Simulation summary

## Au₂YMg₂ (I4/mmm, no. 139), Ag_Au, 1 in 10
HISS results
electronic density of states near the Fermi level (within about 0.4 eV): 0.436 states/eV per atom